r²SCAN run on RuB (space group I41md) finished: average volume per atom = 10.1 Å^3/atom
r²SCAN+rVV10 run on CaCs2Pt2 (space group Ibam) finished: average volume per atom = 36.5 Å^3/atom